Computed values

At the r2SCAN level, monoclinic Mg-Pd-Pt compound MgPdPt4 [P2_1/m] shows a worst-axis ρ0λ of 13.5 ×10⁻¹⁶ Ω m². At the r2SCAN level, tetragonal Ti-Pd-Zn compound Ti3PdZn4 [P4/mmm] shows a worst-axis ρ0λ of 219 ×10⁻¹⁶ Ω m².